Simulation summary

Formula; Space group; Case; Functional; Result
(010)-oriented Ta2O5 surface; Cmmm, no. 65; 6.6 Å film; PBE; "mean distance to the nearest neighbour 1.939 Å; distance between the film's outermost nuclei 4.552 Å; shortest distance between two atoms 1.893 Å"
(110)-oriented LaIrP surface; I41md, no. 109; 5.8 Å film; PBEsol; "mean distance to the nearest neighbour 2.501 Å; distance between the film's outermost nuclei 4.156 Å; shortest distance between two atoms 2.270 Å"
Ca2CuO2Br2; I4/mmm, no. 139; sheet, 1 layer; PBE+D3(BJ); "mean distance to the nearest neighbour 2.391 Å; height between the outermost atoms 6.020 Å; lattice constant a 3.846 Å"
NiZnSe2; R-3m; (11-20) surface, 5.4 Å film; PBE; "mean distance to the nearest neighbour 2.456 Å; distance between the film's outermost nuclei 3.678 Å; shortest distance between two atoms 2.327 Å"
(001)-oriented CaSnO3 surface; Pnma, no. 62; 11.2 Å film; PBE; "mean distance to the nearest neighbour 2.123 Å; distance between the film's outermost nuclei 10.15 Å; shortest distance between two atoms 1.980 Å"
(10-10)-oriented Li2SnF6 surface; P-31m, no. 162; 17.5 Å film; r²SCAN; "mean distance to the nearest neighbour 1.963 Å; distance between the film's outermost nuclei 15.60 Å; shortest distance between two atoms 1.875 Å"
(100)-oriented Pt3In5Ga surface; I-4m2, no. 119; 9.1 Å film; PBE; "mean distance to the nearest neighbour 2.696 Å; distance between the film's outermost nuclei 7.179 Å; shortest distance between two atoms 2.549 Å"
(010)-oriented PtCu5 surface; Cmmm, no. 65; 10.8 Å film; r²SCAN; "mean distance to the nearest neighbour 2.541 Å; distance between the film's outermost nuclei 8.956 Å; shortest distance between two atoms 2.509 Å"
(010)-oriented HfZrNbN3 surface; Imm2, no. 44; 4.5 Å film; PBEsol; "mean distance to the nearest neighbour 2.189 Å; distance between the film's outermost nuclei 2.619 Å; shortest distance between two atoms 2.121 Å"
(100)-oriented δ-Ni2Si surface; -; 4.9 Å film; PBEsol; "mean distance to the nearest neighbour 2.285 Å; distance between the film's outermost nuclei 4.014 Å; shortest distance between two atoms 2.237 Å"
baddeleyite-type TiO2; P21/c; (001) surface, 4.9 Å film; PBEsol; "mean distance to the nearest neighbour 1.811 Å; distance between the film's outermost nuclei 4.182 Å; shortest distance between two atoms 1.783 Å"
(11-20)-oriented MgCdZn2O4 surface; P3m1, no. 156; 4.9 Å film; LDA; "mean distance to the nearest neighbour 1.911 Å; distance between the film's outermost nuclei 3.659 Å; shortest distance between two atoms 1.834 Å"